Simulation summary

OsSr₂LiO₆ [Fm-3m] by HSE06 hybrid DFT => largest unsigned sphere-projected magnetic moment among osmium sites 0.52 Bohr magnetons
melt-quenched amorphous silicon-nitrogen (42.9 at.% Si and 57.1 at.% N), Cr_Si defect, mean of the individual site values by HSE06 hybrid DFT (remark: this method missed its lab check in oxides; a learned potential made the glass) => vertical transition level (+1 → 0) relative to the valence band maximum 2.21 eV, vertical trap depth below the conduction band edge for q = +1 → 0 1.96 eV
IrS₄ [P2₁/c] by r2SCAN+rVV10 => minimum Drude plasma frequency over polarization directions 1.35 eV
NiLa₄ [I4/m] by r2SCAN meta-GGA => highest ν_NQR(Ni) 2.29 MHz
AuIrNi₂ [P4/mmm] by r2SCAN meta-GGA => abs(C_Q) for Ir 37.8 MHz, highest ν_NQR(Ir) 18.9 MHz, principal component of the electric field gradient at the gold site 8.89 ×10²¹ V/m², asymmetry parameter η of the Au EFG tensor 0.00, abs(C_Q) for Au 118 MHz, highest ν_NQR(Au) 58.8 MHz
fergusonite lutetium orthoniobate, W_Nb defect by r2SCAN with HSE06 band edges => zero-phonon line for hole capture in charge state 0 4.01 eV
junction between InAs₁₋ₓSbₓ (x = 0.125) and InP₁₋ₓSbₓ (x = 0.3125) on InAs₀.₈₇₅Sb₀.₁₂₅(001) by HSE06+SOC => conduction band offset ΔE_c (positive if lower in the first layer) 0.418 eV, theoretical band gap of the second layer 0.530 eV
InTeS [P2₁/c], hole-type charge carriers by r2SCAN+SOC (remark: The undoped crystal's own electrons and holes change the coefficient by 10 μV/K or more up to 10¹⁹ per cm³ at 300 K, up to 10²⁰ at 600 K and up to 10²⁰ at 900 K, and the second set's often at heavier doping and lower temperature too. Those values hang on the gap, and on giving electrons and holes the same relaxation time. r2SCAN usually makes a gap too narrow. HSE06 gives these bands a gap of 0.46 eV) => Seebeck coefficient (1e+18 cm⁻³ doping, 900 K) 20 μV K⁻¹